Simulation summary

Compound, System, Method, Bader charge of the Bi atom in charge state +1 [e], Bader charge of the Bi atom in charge state -1 [e], Bader charge of the Bi atom in charge state -2 [e], Bader charge of the Bi atom in charge state -3 [e], Bader charge of the Bi atom in charge state -4 [e], Bader charge of the Bi atom in charge state -5 [e]
hafnon (hafnium orthosilicate), Bi incorporated on the Si sublattice (Bi_Si), r²SCAN, 2.49, 1.91, 1.41, 1.07, 0.67, 0.04